Computed values

r2SCAN+rVV10 run on Ga-doped m-Hf0.75Zr0.25O2 (P21/c), 12.5 cat% Ga, with 3.12% compensating O vacancies, σ = 0, single SQS configuration, Hf21Zr7Ga4O62 finished: effective coordination number of O = 3.3, mean bond length of O = 2.098 Å